We ran PBE on Ti₂Rh₃Co₃ [P4̄m2] (+1.5% biaxial strain in the (001) plane, other dimensions held) and found that its average nearest-neighbor distance is 2.625 Å, its shortest Ti–X distance (X in the first shell) is 2.610 Å and its longest Ti bond length in the first coordination shell is 2.703 Å. We ran PBE on ordered NbW₀.₅Mo₁.₅ [Cmm2] (-3% biaxial strain in the (001) plane, other dimensions held) and found that its average nearest-neighbor distance is 2.696 Å, its shortest W–X distance (X in the first shell) is 2.698 Å and its longest W bond length in the first coordination shell is 3.196 Å. When SnSi₂C₃ [P3m1] (-3% biaxial strain in the (0001) plane, other dimensions held) is calculated with PBE, the average nearest-neighbor distance is 1.813 Å, the shortest Si–X distance (X in the first shell) is 1.822 Å and the longest Si bond length in the first coordination shell is 1.940 Å. When ordered Mg₀.₂₅Hg₀.₅Zn₀.₂₅Te [Pmm2] (on the lattice of CdHg2ZnTe4) is calculated with PBEsol, the average nearest-neighbor distance is 2.723 Å and the average distance from the Mg site to its 4 nearest neighbors is 2.792 Å. When Sn2GeSiO8 [Imm2] (-3.6% biaxial strain in the (001) plane, other dimensions held) is calculated with PBE, the average nearest-neighbor distance is 1.844 Å, the shortest Si–X distance (X in the first shell) is 1.753 Å and the longest Si bond length in the first coordination shell is 1.885 Å. We ran PBEsol on niobium monocarbide [P6₃/mmc] (on the lattice of NbN) and found that its average nearest-neighbor distance is 2.219 Å and its average distance from the C site to its 6 nearest neighbors is 2.219 Å. When YSc₂AlN₄ [Cm] (+1.5% biaxial strain in the (100) plane, other dimensions held) is calculated with r2SCAN, the average nearest-neighbor distance is 2.151 Å, the shortest Al–X distance (X in the first shell) is 2.011 Å and the longest Al bond length in the first coordination shell is 2.193 Å. We ran PBEsol on ordered Ga₁.₅Al₀.₅O₃ [Cm] (-1.5% biaxial strain in the (010) plane, other dimensions held) and found that its average nearest-neighbor distance is 1.840 Å, its shortest O–X distance (X in the first shell) is 1.815 Å and its longest O bond length in the first coordination shell is 2.050 Å. We ran PBEsol on ordered Hf₀.₅Zr₀.₂₅Ti₀.₂₅O₂ [I4̄] (+2.4% biaxial strain in the (100) plane, other dimensions held) and found that its average nearest-neighbor distance is 1.982 Å, its shortest Ti–X distance (X in the first shell) is 1.857 Å and its longest Ti bond length in the first coordination shell is 1.859 Å. When a two-dimensional crystal of ordered In₀.₅Ga₀.₅S₀.₅Se₀.₅ (+1% biaxial strain in its plane) is calculated with r2SCAN, the average nearest-neighbor distance is 2.460 Å, the height difference Δz between the highest and lowest atoms is 5.129 Å, the shortest S–X distance (X in the first shell) is 2.364 Å and the longest S bond length in the first coordination shell is 2.570 Å. When boron subphosphide [R3̄m] (+1% uniaxial strain along [0001], other dimensions held) is calculated with PBE, the average nearest-neighbor distance is 1.775 Å, the shortest B–X distance (X in the first shell) is 1.751 Å and the longest B bond length in the first coordination shell is 1.919 Å. We ran PBEsol on Ba₂MnVO₆ [Pmm2] (+3% biaxial strain in the (001) plane, other dimensions held) and found that its average nearest-neighbor distance is 2.059 Å, its shortest Mn–X distance (X in the first shell) is 1.976 Å and its longest Mn bond length in the first coordination shell is 2.150 Å. When SnPtS₂Se₂ [P3m1] (+3.38% shear strain between [11-20] and [0001]) is calculated with rev-vdW-DF2, the average nearest-neighbor distance is 2.550 Å, the shortest Sn–X distance (X in the first shell) is 2.604 Å and the longest Sn bond length in the first coordination shell is 2.709 Å. When C15 RbBi₂ (on the lattice of CsBi2) is calculated with PBEsol, the average nearest-neighbor distance is 3.603 Å and the average distance from the Rb site to its 16 nearest neighbors is 4.039 Å. We ran PBE+D3(BJ) on lithium formate monohydrate (LiCH₃O₃) (-1.5% biaxial strain in the (001) plane, other dimensions held) and found that its average nearest-neighbor distance is 1.206 Å, its shortest H–X distance (X in the first shell) is 0.991 Å and its longest H bond length in the first coordination shell is 1.108 Å. We ran PBE on ScFeRh [Imma] (+3% biaxial strain in the (001) plane, other dimensions held) and found that its average nearest-neighbor distance is 2.661 Å, its shortest Fe–X distance (X in the first shell) is 2.484 Å and its longest Fe bond length in the first coordination shell is 2.580 Å.